First-principles data

Compound & System & Functional & Remark & Result \\
\hline
bare (111) surface of Cu$_{2}$O & ordered monolayer of the amine C8H19N (R-NH2 → RNH2*, R = octyl) & optB88-vdW on rev-vdW-DF2 geometries & not checked against measurements; a non-stoichiometric surface may be more stable; a small difference, which magnifies errors; at one density or more, not every molecule is bonded to the surface; at one density or more, includes a rearrangement of the surface & ΔE per added molecule (3.23 → 4.84 molecules/nm², ΔE < 0 favorable) -1.5 eV \\
bare TiN(100) slab & inhibitor layer of acetylacetone (enol) (bound by Hacac → C5H7O2* + ½ H2), 1.78 nm² cell & rev-vdW-DF2//r2SCAN+rVV10 & r2SCAN+rVV10 missed its lab check on layers' densities and losses; its electronic state is in doubt & differential adsorption reaction energy per molecule, 3.4 → 3.9 molecules/nm² (negative = exothermic) 0.22 eV \\
α-SiO$_{2}$(0001) (quartz) bearing 9.7 geminal Si-OH groups per nm² & ordered monolayer of the silanetriol C11H26O4Si (O-H* + R-Si(OH)3 → O-Si(OH)2R* + H2O, R = 11-hydroxyundecyl) & optB88-vdW on rev-vdW-DF2 geometries & not checked against measurements; the silanes aren't cross-linked; a small difference, which magnifies errors; at one density or more, includes a rearrangement of the surface & ΔE per added molecule (3.25 → 4.87 molecules/nm², ΔE < 0 favorable) -2.0 eV \\
bare copper(111) & inhibitor layer of methanesulfonic acid (bound by MeSO3H → CH3SO3* + ½ H2), 1.48 nm² cell & RPBE//r2SCAN+rVV10 & r2SCAN+rVV10 missed its lab check on layers' densities and losses & differential adsorption reaction energy per molecule, 4 → 4.7 molecules/nm² (negative = exothermic) 1.24 eV; differential adsorption reaction energy per molecule, 4.7 → 5.4 molecules/nm² (negative = exothermic) 1.84 eV; differential adsorption reaction energy per molecule, 5.4 → 6.1 molecules/nm² (negative = exothermic) 3.75 eV \\
a-Al$_{2}$O$_{3}$ (7.2 OH/nm²) & inhibitor layer of (dimethylamino)dimethyl(3,3,3-trifluoropropyl)silane (bound by SiMe2(C2H4CF3)(NMe2) + H* → SiC5H10F3* + C2H7N), 1.11 nm² cell & ωB97M-V//r2SCAN+rVV10 & r2SCAN+rVV10 missed its lab check on layers' densities and losses; one patch of a glass that a learned potential made; the slab has a lower form & differential adsorption reaction energy per molecule, 0 → 0.9 molecules/nm² (negative = exothermic) -1.33 eV; differential adsorption reaction energy per molecule, 0.9 → 1.8 molecules/nm² (negative = exothermic) -1.36 eV; differential adsorption reaction energy per molecule, 1.8 → 2.7 molecules/nm² (negative = exothermic) -0.91 eV \\
a-HfO$_{2}$ (6.7 OH/nm²) & inhibitor layer of butyl(dimethylamino)dimethylsilane (bound by SiMe2(nBu)(NMe2) + H* → SiC6H15* + C2H7N), 1.19 nm² cell & rev-vdW-DF2//r2SCAN+rVV10 & r2SCAN+rVV10 missed its lab check on layers' densities and losses; one patch of a glass that a learned potential made & differential adsorption reaction energy per molecule, 0 → 0.8 molecules/nm² (negative = exothermic) -1.23 eV; differential adsorption reaction energy per molecule, 0.8 → 1.7 molecules/nm² (negative = exothermic) -0.99 eV; differential adsorption reaction energy per molecule, 1.7 → 2.5 molecules/nm² (negative = exothermic) -0.82 eV; differential adsorption reaction energy per molecule, 2.5 → 3.3 molecules/nm² (negative = exothermic) -0.33 eV \\
(110) face of bare tungsten & ordered monolayer of the phosphonic acid C4H11O3P (R-PO(OH)2 → RPO3H* + ½ H2, R = butyl) & rev-vdW-DF2 & not checked against measurements; a small difference, which magnifies errors & ΔE per added molecule (3.54 → 4.04 molecules/nm², ΔE < 0 favorable) -3.2 eV; ΔE per added molecule (4.04 → 4.72 molecules/nm², ΔE < 0 favorable) -3.8 eV \\
bare anatase TiO2(101) & ordered monolayer of the amine C12H27N (R-NH2 → RNH2*, R = dodecyl) & optB88-vdW on rev-vdW-DF2 geometries & not checked against measurements; a small difference, which magnifies errors & ΔE per added molecule (2.58 → 3.45 molecules/nm², ΔE < 0 favorable) -2.4 eV; ΔE per added molecule (3.45 → 5.17 molecules/nm², ΔE < 0 favorable) -2.4 eV \\
a-Si$_{3}$N$_{4}$ slab terminated by NH$_{2}$ (4.3 nm⁻²) and NH (4.3 nm⁻²) & inhibitor layer of (3-aminopropyl)triethoxysilane (bound by APTES → SiC9H22NO3* + H*, opening a bond of the surface), 1.16 nm² cell & optB88-vdW//r2SCAN+rVV10 & r2SCAN+rVV10 missed its lab check on layers' densities and losses; one patch of a glass that a learned potential made; sensitive to the site; the slab has a lower form; this layer may not form & differential adsorption reaction energy per molecule, 0 → 0.9 molecules/nm² (negative = exothermic) -1.68 eV; differential adsorption reaction energy per molecule, 0.9 → 1.7 molecules/nm² (negative = exothermic) -2.07 eV; differential adsorption reaction energy per molecule, 1.7 → 2.6 molecules/nm² (negative = exothermic) -1.31 eV \\
bare ruthenium(0001) & inhibitor layer of benzotriazole (bound by benzotriazole → C6H5N3*), 1.57 nm² cell & RPBE//r2SCAN+rVV10 & r2SCAN+rVV10 missed its lab check on layers' densities and losses & differential adsorption reaction energy per molecule, 0 → 0.6 molecules/nm² (negative = exothermic) -1.59 eV; differential adsorption reaction energy per molecule, 0.6 → 1.3 molecules/nm² (negative = exothermic) -1.04 eV; differential adsorption reaction energy per molecule, 1.3 → 1.9 molecules/nm² (negative = exothermic) -0.53 eV; differential adsorption reaction energy per molecule, 1.9 → 2.5 molecules/nm² (negative = exothermic) -0.56 eV \\
bare molybdenum(110) & inhibitor layer of acetone (bound by acetone → C3H5O* + ½ H2), 1.54 nm² cell & optB88-vdW//r2SCAN+rVV10 & r2SCAN+rVV10 missed its lab check on layers' densities and losses & differential adsorption reaction energy per molecule, 3.9 → 4.6 molecules/nm² (negative = exothermic) -0.39 eV; differential adsorption reaction energy per molecule, 4.6 → 5.2 molecules/nm² (negative = exothermic) -0.11 eV \\
clean CoSi$_{2}$(111) surface with Si-Co-Si trilayer termination & inhibitor layer of butanethiol (bound by BuSH → C4H9S* + H*), 1.10 nm² cell & r2SCAN+rVV10 & this method missed its lab check on layers' densities and losses & differential adsorption reaction energy per molecule, 0 → 0.9 molecules/nm² (negative = exothermic) -2.46 eV; differential adsorption reaction energy per molecule, 0.9 → 1.8 molecules/nm² (negative = exothermic) -2.39 eV; differential adsorption reaction energy per molecule, 1.8 → 2.7 molecules/nm² (negative = exothermic) -2.32 eV; differential adsorption reaction energy per molecule, 2.7 → 3.6 molecules/nm² (negative = exothermic) -1.83 eV; differential adsorption reaction energy per molecule, 3.6 → 4.6 molecules/nm² (negative = exothermic) -1.25 eV \\